First-principles data

- AlTaO4 (I41md): rSCAN (remark: doubtful: it includes the strain energy of another functional's geometry) enthalpy of formation -3.17 eV atom⁻¹
- BaO6SrTi2 (Pmm2, orthorhombic), +1.5% uniaxial strain along [100]: rigid-ion Morse (force field) (remark: doubtful) V/N 12.5 Å³ per atom
- Cu2ZnSnSe4 (I-42m), -0.75% biaxial strain in the (100) plane: PBE+D3 E(ε) − E(0) 0.521 meV atom⁻¹, half-trace of the in-plane stress tensor (compression negative) -0.494 GPa
- PbZn2N2 (P-3m1): PET-OMAD-S (machine-learned potential) lowest zone-center optical phonon frequency (negative if imaginary) -88.19 cm⁻¹
- CoCuHf4 (C2/m, monoclinic), +1.5% uniaxial strain along [010], other dimensions held: DFT (PBE) DOS within ~0.2 eV of EF 0.778 states/eV per atom, spin polarization near EF 7.18 %, maximum spin magnetic moment on a single atom 0.861 μB, E(ε) − E(0) 2.682 meV atom⁻¹, tension-positive uniaxial stress 3.098 GPa
- Al2GaInO6 (R3, rhombohedral): GW (G0W0@PBE) theoretical bandgap 4.82 eV
- CaZn2PAs (P3m1): MACE-MPA-0 (machine-learned potential) bulk modulus B 60 GPa
- K2NiF4-type Ba2O4Sn, +3% biaxial strain in the (001) plane: DFT (PBEsol) (remark: without LO-TO splitting) highest-frequency Γ mode without LO–TO splitting 539 cm⁻¹
- Si2Ta (Fm-3m, cubic): DFT (PBE) total density of states (TDOS) at EF 0.784 states/eV per atom, average vF 5.648 10⁵ m/s
- moncheite (PtTe2): rev-vdW-DF2 mass per unit volume 9.936 g/cm^3, mean distance to the closest neighbouring atom 2.721 Å, unit-cell parameter a 4.072 Å, unit cell dimension c 5.242 Å, Te-site bond length averaged over the 3 nearest neighbours 2.721 Å; vs observed: density = 9.8 g/cm³ (CdI2 type, single crystal, slightly Pt-deficient, trace S, hydrostatic weighing), a = 4.01, c = 5.201 Å (CdI2 type)
- CdCu2O4Sn (C2/m, monoclinic), -1.2% biaxial strain in the (100) plane: PBE+D3 E(ε) − E(0) 2.022 meV atom⁻¹, half-trace of the in-plane stress tensor (compression negative) -1.901 GPa
- Fe3HgNi4 (Pmmm, orthorhombic), +1.6% biaxial strain in the (001) plane, other dimensions held: vdW-DF-cx DOS within ~0.2 eV of EF 0.825 states/eV per atom, spin polarization near EF -56.10 %, maximum spin magnetic moment on a single atom 2.868 μB